Within LAK, cubic ordered In<sub>0.75</sub>Ga<sub>0.25</sub>Sb in Pm-3m (remark: doubtful: it includes the strain energy of another functional's geometry) is found to have an InSb–GaSb mixing energy (Fm-3m endmembers as reference) of 23.31 meV per atom.